tetragonal TiZn2Al (P4/mmm) was studied in HSE, where its bulk modulus equals 109 GPa. cubic Ta6RuCo (Pm-3) was studied in PET-OMat-S (machine-learned potential), where its bulk modulus equals 208 GPa. MgCd3SSe3 (R3m) was studied in PET-OMat-S (machine-learned potential), where its bulk modulus equals 46 GPa. Within PET-OMAD-S (machine-learned potential), Mg2SiGeO6 (R3) is found to have a bulk modulus of 184 GPa. tetragonal TaGa2Al (I-4m2) was studied in SevenNet-l3i5 (machine-learned potential), where its bulk modulus equals 127 GPa. Within PET-OMat-S (machine-learned potential), trigonal Mg2YAs2 (P-3m1) is found to have a bulk modulus of 65 GPa. Within MACE-MPA-0 (machine-learned potential), orthorhombic SrGaSi (Pmmm) is found to have a bulk modulus of 52 GPa. BaSrZnSb2 (Cmc21) was studied in GGA-PBEsol, where its bulk modulus equals 35 GPa. rhombohedral NiSnO3 (nickel stannate) (R3c) was studied in rigid-ion Morse (force field) (remark: not the ground state), where its bulk modulus equals 187 GPa. Within PET-MAD-S 1.6 (machine-learned potential), monoclinic LiCuSi4P6 (Cm) is found to have a bulk modulus of 78 GPa. trigonal Pt3Cu2 (P-3m1) was studied in SevenNet-l3i5 (machine-learned potential), where its bulk modulus equals 191 GPa. Within PET-OMAD-S (machine-learned potential), PtCu3 (P63/mmc) is found to have a bulk modulus of 188 GPa. Zr2CrAu (Fm-3m) was studied in HSE (remark: doubtful: a missing or small moment may come from starting with too little spin, or none), where its bulk modulus equals 147 GPa. InGaAl4N6 (Cm) was studied in PET-OMat-S (machine-learned potential), where its bulk modulus equals 172 GPa. tetragonal CsAgMgTe2 (I-4m2) was studied in PET-OMat-S+D3(BJ) (machine-learned potential), where its bulk modulus equals 24 GPa. Within GGA-PBEsol, ZrNbMo2N4 (Pmm2) is found to have a bulk modulus of 337 GPa.